Calculated properties

| compound | symmetry | system | method | remark | overall ΔE per removed atom [eV] |
|---|---|---|---|---|---|
| HfF4 (bulk) | C2/c | etch reaction HfF4(s) + 2 HCl(g) → HfF2Cl2(g) + 2 HF(g) | rev-vdW-DF2//r2SCAN+rVV10 | only r2SCAN+rVV10 has a lab check's verdict | 2.39 |